## Sn₂SiSe₄ [P2₁/m]
r2SCAN+rVV10 results
average QTAIM atomic volume of Sn: 25.8 Å^3
average QTAIM atomic volume of Si: 7.8 Å^3
average QTAIM atomic volume of Se: 32.6 Å^3

## NpY₃Tl₃S₈ [R-3m]
r2SCAN+rVV10 shifted to the HSE06 gap results
computed optical absorption onset relative to Eg: 0.59 eV
direct absorption onset at α = 10 μm⁻¹: 3.46 eV
α_direct at λ = 589 nm: 0.0073 per μm
photovoltaic efficiency limit of a 0.5 μm film from direct optical transitions: 7.5 %

## Hf2Ni2InBi [I-42d]
DFT-r2SCAN results
average QTAIM atomic volume of Hf: 15.6 Å^3
average QTAIM atomic volume of Ni: 17.5 Å^3
average QTAIM atomic volume of In: 22.5 Å^3
average QTAIM atomic volume of Bi: 27.1 Å^3

## C10H10Br8N2Sn [P-1]
r2SCAN+rVV10 results
24 component of the elastic stiffness tensor in Voigt notation: 3.6 GPa
25 component of the elastic stiffness tensor in Voigt notation: 1.2 GPa
26 component of the elastic stiffness tensor in Voigt notation: 1.4 GPa
34 component of the elastic stiffness tensor in Voigt notation: -1.2 GPa
35 component of the elastic stiffness tensor in Voigt notation: -0.5 GPa
36 component of the elastic stiffness tensor in Voigt notation: 0.2 GPa

## Al₁₆Os₇Zr₆ [Fm-3m]
DFT-r2SCAN results
density of states at the Fermi energy: 0.55 per eV per atom

## Cu₂Y₃Si₄ [C2/m]
DFT-r2SCAN results
partial DOS of Y 4d states at EF per eV and Y atom: 0.80
partial DOS of Cu 3d states at EF per eV and Cu atom: 0.084
partial DOS of Si 3p states at EF per eV and Si atom: 0.14

## SnPbMg₂Cs₄ [Amm2]
r2SCAN shifted to the HSE06 gap results
computed optical absorption onset relative to Eg: 0.42 eV
direct absorption onset at α = 10 μm⁻¹: 1.38 eV
α_direct at λ = 589 nm: 67 per μm
photovoltaic efficiency limit of a 0.5 μm film from direct optical transitions: 13.1 %

## KUO₅C [P6₃/mmc]
DFT-HSE06 results
largest magnitude of the magnetisation integrated over one U-centred atomic sphere: 0.73 μB

## double perovskite CaBa₂TeO₆
DFT-r2SCAN results
ΔE(VB1–VB2): 0.00 eV

## Mg₃SrI₈ [R-3m]
r2SCAN+rVV10 results
distance to the convex hull: 36 meV per atom
cohesive energy per atom: 2.95 eV atom⁻¹
ρ: 4.36 g cm⁻³
formation energy with SOC: -1.348 eV atom⁻¹

## Y3Mg4Au4 [Immm]
DFT-r2SCAN results
real permittivity ε′ at 633 nm: -8.5
imaginary part of the relative permittivity at 633 nm: 15

## In₄MnZnS₈ [Cm]
DFT-HSE06 results
computed direct gap Eg^dir: 1.75 eV

## γ-pentaniobium trisilicide
DFT-r2SCAN results
CIE 1976 lightness: 79
color coordinate a*: 0.00
CIELAB yellow-blue coordinate b*: 6
C*ab: 6

## NpRb₆O₆ [R-3]
r2SCAN+U results
Np atomic magnetic moment μ(Np): 1.10 μB
O atomic magnetic moment μ(O): -0.05 μB

## Ga₃RhLa₄ [Pmm2]
DFT-r2SCAN results
saturation magnetisation μ_0M_s: 0.022 T
electron spin polarisation at εF: 8 %

## BePbTl₂Cl₆ [R3]
r2SCAN+rVV10 results
shortest Be–Cl distance: 1.93 Å
shortest Pb–Cl distance: 2.67 Å
shortest Tl–Cl distance: 3.08 Å

## V₃O₁₃P₃ [P2₁/m]
r2SCAN+U shifted to the HSE06 gap results
refractive index at 589 nm nearly normal to the ab plane: 1.55
nb(589 nm): 1.97
index of refraction at 589 nm along a principal axis tilted 6° from a: 2.02

## InAlO2 [R-3m]
DFT-r2SCAN results
αs (opaque sample): 68 %
visible light transmission (VLT) through a 10 nm film: 46 %
spectral extent of optical hyperbolicity: 0.00 eV
⟨ε2^inter⟩ (800–2500 nm): 6.7

## C₇H₁₂AgN₅S₃ [P-1]
r2SCAN+rVV10 shifted to the HSE06 gap results
long-wavelength refractive index: 1.90
ion-clamped dielectric constant: 3.62
index of refraction n for 589 nm light: 1.95
Δn (long-wavelength limit): 0.178
double refraction for 589 nm light: 0.200
Vd: 25

## Hf2Se3 [Cc]
DFT-r2SCAN results
⟨q_Bader⟩(Hf): 1.83 e
⟨q_Bader⟩(Se): -1.22 e

## AgZr₅Sb₃ [P6₃/mcm]
DFT-r2SCAN results
compression modulus: 121 GPa

## ammonium chlorostannate [Fm-3m]
r2SCAN+rVV10 results
shear modulus: 11.4 GPa
E: 29.1 GPa
transverse contraction ratio: 0.28
ρ: 2.50 g cm⁻³
bulk modulus: 21.8 GPa
universal elastic anisotropy index: 0.51
experiment: shear modulus 8.5 GPa (292 K, Hill average of single-crystal elastic constants), Young's modulus 21.2 GPa (292 K, Hill average of single-crystal elastic constants), Poisson's ratio 0.24 (292 K, Hill average of single-crystal elastic constants), density 2.4 g/cm³ (cubic, single crystal, 292 K), bulk modulus 13.6 GPa (single crystal, 292 K, from single-crystal elastic constants)

## CsAs₂Se₃ [Pnma]
DFT-HSE06 results
computed direct gap Eg^dir: 2.22 eV
bandgap calculated with spin–orbit coupling (SOC): 2.05 eV

## YTbPm₂N₄ [P2/m]
DFT-HSE06 results
remark: 4f levels left out
computed direct gap Eg^dir: 0.73 eV

## Cs2RhCl2F4 [I4/mmm]
DFT-r2SCAN results
electron DOS effective mass: 10 m_e
Nc at 300 K: 8.3e+20 cm^-3
energy distance to the next-lowest conduction band with the same spin orientation: 1.92 eV
separation between Ec↑ and Ec↓: 1.50 eV
valence-band hole effective mass: 5.4 m_e
valence-band density-of-states effective mass: 4.6 m_e

## CoRa₃O₅ [I4/mcm]
r2SCAN+U results
ΔEf: -2.27 eV atom⁻¹

## Pt₈Mg₁₁Y₁₇ [Pmmm]
DFT-r2SCAN results
Y 4d orbital occupancy per atom: 2.3
yttrium 4d band centre (filled states only, Fermi level at zero): -1.88 eV
Pt 5d orbital occupancy per atom: 9.0
platinum 5d band centre (filled states only, Fermi level at zero): -3.62 eV

## Mn₃Ba₃N₅ [P-1]
DFT-r2SCAN results
average QTAIM atomic volume of Ba: 25.3 Å^3
average QTAIM atomic volume of Mn: 11.2 Å^3
average QTAIM atomic volume of N: 15.6 Å^3

## SnZrMg₂ [P4/mmm]
DFT-r2SCAN results
imaginary dielectric function ε2 (interband only) at 0.5 eV: 36
imaginary dielectric function ε2 (interband only) at 0.75 eV: 20
imaginary dielectric function ε2 (interband only) at 1 eV: 19
imaginary dielectric function ε2 (interband only) at 1.25 eV: 20
imaginary dielectric function ε2 (interband only) at 1.5 eV: 18
imaginary dielectric function ε2 (interband only) at 2 eV: 15

## Zn₂CuMgSr [Imm2]
DFT-r2SCAN results
volume-normalized absorption cross section of a small nanosphere in water (400–700 nm): 29 μm²/μm³
volume-normalized absorption cross section of a small nanosphere in water (700–1350 nm): 2.8 μm²/μm³

## Ga₂Mg₈Si [C2/m]
DFT-r2SCAN results
optical reflectivity R at 450 nm: 75 %
optical reflectivity R at 550 nm: 72 %
optical reflectivity R at 633 nm: 70 %
optical reflectivity R at 650 nm: 70 %

## Zn₂Ba₃As₄ [C2/m]
r2SCAN+rVV10 results
partial DOS of Ba 5d states at EF per eV and Ba atom: 0.085
partial DOS of Zn 3d states at EF per eV and Zn atom: 0.003
partial DOS of As 4s states at EF per eV and As atom: 0.008
partial DOS of As 4p states at EF per eV and As atom: 0.11